| Compound | Symmetry | Functional | Remark | Net moment [μB/atom] |
|---|---|---|---|---|
| half-Heusler ThPtSn | - | GGA-PBE | - | 0.0 |
| OsAsTe | F-43m, no. 216 | r2SCAN meta-GGA | - | 0.0 |
| Pb2CuO2Br | C2/m, no. 12 | r2SCAN+rVV10 | - | 0.0 |
| KInCr2O8 | R-3, no. 148 | r2SCAN meta-GGA | - | 0.0 |
| InSn2Ge2Te | P-3m1, no. 164 | r2SCAN+rVV10 | - | 0.0 |
| Rb2SnAs2 | Ibam, no. 72 | HSE06 hybrid DFT | - | 0.0 |
| Sr2ThP2 | R-3m | r2SCAN+rVV10 | - | 0.0 |
| MnInO3 (indium manganite) | Pnma, no. 62 | r2SCAN+rVV10 | - | 0.8 |
| GdIr4B5 | P-4 | r2SCAN meta-GGA | - | 0.0 |
| La3Mn2NbO9 | P321, no. 150 | r2SCAN+U | - | 0.0 |
| ErRhZn | Pnma, no. 62 | GGA-PBE | 4f moments left out | 0.0 |
| Cd2AuScTe4 | R-3m | r2SCAN meta-GGA | - | 0.0 |
| NaMnO2 (sodium manganese dioxide) | P2_1/c, no. 14 | r2SCAN+U | - | 0.0 |
| K2PdI5 | P4/mcc, no. 124 | r2SCAN+rVV10 | - | 0.0 |
| HfReOs | Cmcm | GGA-PBE | - | 0.0 |
| Li3La2N3 | R-3m, no. 166 | r2SCAN meta-GGA | - | 0.0 |
| AgCoF5 | P2/m, no. 10 | r2SCAN+U | - | 0.0 |
| NaLiGeS3 | P31 | r2SCAN+rVV10 | - | 0.0 |
| Li2MgCdAs2 | P-4m2, no. 115 | r2SCAN meta-GGA | - | 0.0 |
| KSc(SO4)2 | C2/m, no. 12 | PBE0 | - | 0.0 |
| CePt4B | P6/mmm, no. 191 | GGA-PBE | - | 0.0 |
| Mn2FePd6Cu | I-4m2 | r2SCAN meta-GGA | - | 0.0 |
| BaSi(BO3)2 | R-3c, no. 167 | r2SCAN meta-GGA | - | 0.0 |
| Co2O3 (cobalt(III) oxide) | R-3, no. 148 | r2SCAN+U | - | 0.8 |
| La8P3I9 | C2/m, no. 12 | r2SCAN+rVV10 | - | 0.0 |
| LaVO2N | P2_12_12_1, no. 19 | GGA-PBEsol | the magnetic order is undecided | 0.0 |
| La3Ag3As4 | C2/m, no. 12 | r2SCAN meta-GGA | - | 0.0 |
| LiPt2Ga | Fm-3m, no. 225 | r2SCAN meta-GGA | - | 0.0 |
| CaAgP | P-62m | r2SCAN+rVV10 | - | 0.0 |
| Ca2MgCdS4 | R-3m, no. 166 | r2SCAN+rVV10 | - | 0.0 |
| LiRaSF | P4/nmm | HSE06 hybrid DFT | - | 0.0 |
| Ca3Ag2 | R-3, no. 148 | r2SCAN meta-GGA | - | 0.0 |